Simulation summary

We ran HSE06 on MgAl2O4 spinel (-1% isotropic strain within the (110) plane) and found that its calculated band gap E_g is 7.3 eV.
When TiGeO4 (I-4) is calculated with r2SCAN, the V/N is 20 Å³ per atom.
When CrNi2Al3 (P4/mmm) (-1% isotropic strain within the (001) plane) is calculated with r2SCAN (remark: not the ground state), the density of states within about 0.4 eV of the Fermi energy is 0.489 states/eV per atom, the largest local spin magnetic moment μ_spin is 2.757 μB, the strain energy E_s is 1.097 meV atom⁻¹ and the average in-plane normal stress (+ tensile, − compressive) is -1.713 GPa.
When C22H17N (C2) (at 1 GPa) is calculated with r2SCAN+D3(BJ)-ATM, the calculated smallest valence-to-conduction band gap at the same k-point is 2.954 eV.